Calculated properties

Ag2PbGaF8 (space group P2/m) by HSE06 hybrid DFT -> calculated lowest direct bandgap 1.03 eV, calculated band gap in the presence of spin-orbit coupling 0.98 eV
Rb2YUTe4 (space group P2/m) by HSE06 hybrid DFT -> calculated lowest direct bandgap 1.34 eV
K3USn2S6 (space group C2/m) by r2SCAN+rVV10 -> calculated lowest direct bandgap 1.06 eV, calculated band gap in the presence of spin-orbit coupling 0.90 eV
LiCl2 (space group P-1) by HSE06 hybrid DFT -> calculated lowest direct bandgap 4.15 eV, calculated band gap in the presence of spin-orbit coupling 4.15 eV
Eu6UO12 (space group R-3) by HSE06 hybrid DFT -> calculated lowest direct bandgap 3.27 eV
NaTl2TiI6 (space group P1) by r2SCAN+U+rVV10 -> calculated lowest direct bandgap 1.51 eV, calculated band gap in the presence of spin-orbit coupling 1.35 eV
Cs3AlAs2 (space group P21/c) by HSE06 hybrid DFT -> calculated lowest direct bandgap 1.57 eV, calculated band gap in the presence of spin-orbit coupling 1.55 eV
SrHfN2 (space group P4/nmm) by HSE06 hybrid DFT -> calculated lowest direct bandgap 2.60 eV, calculated band gap in the presence of spin-orbit coupling 2.52 eV, calculated lowest direct energy gap with spin–orbit effects 2.52 eV